Calculated properties

(110) YbMo2Al4 surface in I4/mmm, terminated by YbAl2 over Al and, on the other side, terminated by Al over 2 Mo / r2SCAN meta-GGA / mean E_surf: 1.75 J m-2 / mean surface stress (f_xx + f_yy)/2 (tension positive): 2.8 N/m
(001) URhGa5 surface in P4/mmm, terminated by 2 Ga over Rh and, on the other side, terminated by UGa over 2 Ga / r2SCAN meta-GGA / mean E_surf: 1.25 J m-2 / mean surface stress (f_xx + f_yy)/2 (tension positive): 1.2 N/m
(11-1) BaPt2Sb2 surface in C2/m, terminated by Sb over Pt and, on the other side, terminated by Sb over Pt and Sb / r2SCAN meta-GGA / mean E_surf: 0.72 J m-2 / mean surface stress (f_xx + f_yy)/2 (tension positive): 0.9 N/m
(0001) Ta6C3N surface in R3, terminated by a half-occupied layer of C over N and, on the other side, terminated by a half-occupied layer of C over 3 Ta, C and C / r2SCAN meta-GGA / mean E_surf: 3.21 J m-2 / mean surface stress (f_xx + f_yy)/2 (tension positive): -0.2 N/m
(001) URh2Ge2 surface in I4/mmm, terminated by U over Ge and, on the other side, terminated by Ge over 2 Rh / r2SCAN meta-GGA / mean E_surf: 1.36 J m-2 / mean surface stress (f_xx + f_yy)/2 (tension positive): 0.3 N/m
(001) FeSnRuO6 surface in P42nm, terminated by a half-occupied layer of FeO2 over RuO2 and, on the other side, terminated by a half-occupied layer of FeO2 over SnO2 / r2SCAN meta-GGA / mean E_surf: 1.70 J m-2 / mean surface stress (f_xx + f_yy)/2 (tension positive): 0.6 N/m
(010) SrCa3IrO6 surface in C2, terminated by 2 Sr over 2 O and, on the other side, terminated by Ca2O2 over Ca / r2SCAN meta-GGA / mean E_surf: 0.92 J m-2 / mean surface stress (f_xx + f_yy)/2 (tension positive): -0.2 N/m
(02-21) Rb3H6TeO6Cl3 surface in R-3c, terminated by Rb (out of RbHO2) over H, O, HCl, RbCl, Cl (out of HCl) and RbHO2 and, on the other side, terminated by H over O, H (out of HCl), HO2 (out of RbHO2) and Te / r2SCAN meta-GGA / mean E_surf: 0.20 J m-2 / occupied surface-state energy relative to the VBM: 0.73 eV / mean surface stress (f_xx + f_yy)/2 (tension positive): 0.2 N/m
(10-11) MnIn4SnS8 surface in R3m, terminated by Sn over S and, on the other side, terminated by In over In and 4 S / r2SCAN meta-GGA / mean E_surf: 0.41 J m-2 / mean surface stress (f_xx + f_yy)/2 (tension positive): 1.1 N/m
La6Co13Sn in I4/mcm, (103) surface, ending in Co over Co, Co, Co, Co, La, Co, 2 Co, La, LaCo, Sn, LaCo, La, 2 Co, Co, La, Co, Co, Co, Co, Co, La and Co and, on the other side, ending in La over Co, 2 Co, La, LaCo, Sn, LaCo, La and 3 Co / r2SCAN meta-GGA / mean E_surf: 1.38 J m-2 / mean surface stress (f_xx + f_yy)/2 (tension positive): 1.2 N/m
(010) epsilon-Au3In surface, terminated by AuIn over 2 Au and, on the other side, terminated by 2 Au over AuIn / r2SCAN meta-GGA / mean E_surf: 0.77 J m-2 / mean surface stress (f_xx + f_yy)/2 (tension positive): -0.2 N/m
(103) LaTiNbIr2 surface in I-4m2, terminated by Ti over Ir and, on the other side, terminated by Nb over Ir / r2SCAN meta-GGA / mean E_surf: 1.78 J m-2 / mean surface stress (f_xx + f_yy)/2 (tension positive): 2.3 N/m
(100) Mn4Co5Ga surface in P4/mmm, terminated by Mn4Ga over 5 Co and, on the other side, terminated by 5 Co over Mn4Ga / r2SCAN meta-GGA / mean E_surf: 2.19 J m-2 / mean surface stress (f_xx + f_yy)/2 (tension positive): 1.2 N/m
Ag2InAlTe4 in I-4, (101) surface, ending in Ag over Te and, on the other side, ending in Te over Al, Te and In / r²SCAN+rVV10 / mean E_surf: 0.44 J m-2 / mean surface stress (f_xx + f_yy)/2 (tension positive): 0.2 N/m
(001) CaYAu2Ga4 surface in Amm2, terminated by Au over 2 Ga and Ca and, on the other side, terminated by Au over 2 Ga and Y / r2SCAN meta-GGA / mean E_surf: 0.97 J m-2 / mean surface stress (f_xx + f_yy)/2 (tension positive): 1.0 N/m
MgTi4N5 in Immm, (011) surface, ending in N over Ti, N, Ti, N, Ti, N and Ti and, on the other side, ending in Mg over N / r2SCAN meta-GGA / mean E_surf: 1.92 J m-2 / mean surface stress (f_xx + f_yy)/2 (tension positive): 2.1 N/m
(0001) Zr2Co3Ir surface in R-3m, terminated by 3 Co over Zr and, on the other side, terminated by Zr over Ir / r2SCAN meta-GGA / mean E_surf: 2.46 J m-2 / mean surface stress (f_xx + f_yy)/2 (tension positive): 2.4 N/m
ScPd2In4 in P4/mmm, (100) surface, ending in PdIn2 over ScPdIn2 and, on the other side, ending in ScPdIn2 over PdIn2 / r2SCAN meta-GGA / mean E_surf: 0.96 J m-2 / mean surface stress (f_xx + f_yy)/2 (tension positive): 1.5 N/m
CaPtCuSi2 in I-4m2, (101) surface, ending in Ca over Pt and, on the other side, ending in Cu over Si / r2SCAN meta-GGA / mean E_surf: 1.22 J m-2 / mean surface stress (f_xx + f_yy)/2 (tension positive): 0.7 N/m
(0001) Ti5Sn3 surface in P63/mcm, terminated by Ti3Sn3 over 2 Ti and, on the other side, terminated by 2 Ti over Ti3Sn3 / r2SCAN meta-GGA / mean E_surf: 1.60 J m-2 / mean surface stress (f_xx + f_yy)/2 (tension positive): 1.5 N/m
Zr2CuSb3 in P-4m2, (100) surface, ending in ZrCuSb over ZrSb2 and, on the other side, ending in ZrSb2 over ZrCuSb / r2SCAN meta-GGA / mean E_surf: 1.32 J m-2 / mean surface stress (f_xx + f_yy)/2 (tension positive): 0.1 N/m
(110) AgHg2InSe4 surface in I-42m, terminated by AgInSe2 over Hg2Se2 and, on the other side, terminated by Hg2Se2 over AgInSe2 / r²SCAN+rVV10 / mean E_surf: 0.39 J m-2 / mean surface stress (f_xx + f_yy)/2 (tension positive): 0.4 N/m
MnFeGe in P-3m1, (10-11) surface, ending in Mn over Ge and, on the other side, ending in Ge over Fe / r2SCAN meta-GGA / mean E_surf: 1.59 J m-2 / mean surface stress (f_xx + f_yy)/2 (tension positive): 1.3 N/m
(100) Nb3VO8 surface in Cm, terminated by O over Nb / r2SCAN meta-GGA / mean E_surf: 1.09 J m-2 / mean surface stress (f_xx + f_yy)/2 (tension positive): -1.0 N/m
SrNi2Sn2 in P4/nmm, (001) surface, ending in Sr over Sn and, on the other side, ending in Ni over 2 Sn / r2SCAN meta-GGA / mean E_surf: 1.08 J m-2 / mean surface stress (f_xx + f_yy)/2 (tension positive): -0.1 N/m
(10-10) Bi2Nb3S6 surface in P63/mcm, terminated by NbS2 over BiNbS2 and, on the other side, terminated by BiNbS2 over BiNbS2 / r2SCAN meta-GGA / mean E_surf: 1.10 J m-2 / mean surface stress (f_xx + f_yy)/2 (tension positive): -0.1 N/m
(111) Co2CrAl surface in Fm-3m, terminated by a half-occupied layer of Co over Cr and, on the other side, terminated by a half-occupied layer of Co over Al / r2SCAN meta-GGA / mean E_surf: 2.93 J m-2 / mean surface stress (f_xx + f_yy)/2 (tension positive): 0.4 N/m
(101) UCu2Si2 surface in I4/mmm, terminated by U over Cu and, on the other side, terminated by Cu over Si / r2SCAN meta-GGA / mean E_surf: 1.80 J m-2 / mean surface stress (f_xx + f_yy)/2 (tension positive): 0.4 N/m
(111) lacunar spinel GaTi4S8 surface, terminated by Ga over 4 S and, on the other side, terminated by Ti over 3 S / r2SCAN meta-GGA / mean E_surf: 0.63 J m-2 / mean surface stress (f_xx + f_yy)/2 (tension positive): -0.1 N/m
(011) Mo3Cr2MnB4 surface in Amm2, terminated by Cr over B, Mo and Mn and, on the other side, terminated by B over Mo, Mo, B and Cr / r2SCAN meta-GGA / mean E_surf: 3.25 J m-2 / mean surface stress (f_xx + f_yy)/2 (tension positive): 3.2 N/m
(001) CuInSnSe4 surface in I-4, terminated by Sn over 2 Se and, on the other side, terminated by 2 Se over CuIn / r²SCAN+rVV10 / mean E_surf: 0.62 J m-2 / mean surface stress (f_xx + f_yy)/2 (tension positive): 1.1 N/m
GaTi2V2Se8 in Imm2, (011) surface, ending in Ga over Se and, on the other side, ending in Ti over 3 Se / r2SCAN meta-GGA / mean E_surf: 0.62 J m-2 / mean surface stress (f_xx + f_yy)/2 (tension positive): -0.1 N/m